Simulation summary

Mn₂VTe₅ (C2/c); r²SCAN+rVV10; magnetic moment per atom: 1.38 μB/atom
NaFeO3 (R-3); r2SCAN; magnetic moment per atom: 0.00 μB/atom
Nb3Te (Pm-3n); r2SCAN; magnetic moment per atom: 0.00 μB/atom
Fe₂AgGe (P3̄); r2SCAN (remark: the magnetic order is undecided); magnetic moment per atom: 1.23 μB/atom